Computed values

Within rev-vdW-DF2, cyclo[C(CH2CH3)(SiCl2)CHCHCHCH] on Ni-terminated δ-Ni2Si(100) (axes b < a < c) is found to have a shortest adsorbate-to-substrate Si–Ni bond distance of 2.25 Å, a d_min(Si_ads-Si_surf) of 2.91 Å, a shortest adsorbate-to-substrate Cl–Ni bond distance of 2.29 Å, a shortest adsorbate-to-substrate C–Ni bond distance of 2.05 Å, a max. C-C bond length (adsorbate) of 1.57 Å and a carbon–silicon bond length in the adsorbate of 1.93 Å.